{"compound": "PtAuGa2", "system": "(110) film, about 9 Å thick (on the ordered crystal's own axes)", "method": "HSEsol", "computed bandgap energy [eV]": 0.00}
{"compound": "CuMoPt2(1 1 0)", "space_group": "P4/mmm", "system": "5.8 Å film", "method": "HISS", "computed bandgap energy [eV]": 0.00}
{"compound": "InSbS", "space_group": "Cm", "method": "HSE06+D3", "computed bandgap energy [eV]": 1.38}
{"compound": "Ga2N7Sc5(0 0 1)", "space_group": "C2/m", "system": "13.7 Å film", "method": "HSE", "computed bandgap energy [eV]": 2.17}
{"compound": "ordered Zn0.5Cd0.5SnSCl2", "space_group": "C2/m", "method": "GW (G0W0 from r2SCAN)", "computed bandgap energy [eV]": 3.68}
{"compound": "Sc2CrC2", "space_group": "C2/m", "method": "SG4", "computed bandgap energy [eV]": 0.00}
{"compound": "Pd4Te", "space_group": "P-421c", "system": "(001) surface, 5.7 Å film", "method": "r²SCAN", "computed bandgap energy [eV]": 0.00}
{"compound": "GeHfO3", "space_group": "R3m", "system": "(11-20) surface, 5.8 Å film", "method": "sX-LDA", "computed bandgap energy [eV]": 4.09}
{"compound": "ordered Sr0.75Ca0.25ZnO2", "space_group": "Pm", "method": "HSE", "computed bandgap energy [eV]": 3.83}
{"compound": "HfN4NbZr2(1 1 0)", "space_group": "P4/mmm", "system": "9.0 Å film", "method": "HSE03", "computed bandgap energy [eV]": 0.00}
{"compound": "BaO6Sc2Sr2(1 0 1)", "space_group": "I4/mmm", "system": "8.0 Å film", "method": "HSEsol", "computed bandgap energy [eV]": 4.14}
{"compound": "ordered Zr0.5Ti1.5VC3(1 1 0)", "space_group": "C2/m", "system": "8.7 Å film", "method": "HSE", "computed bandgap energy [eV]": 0.00}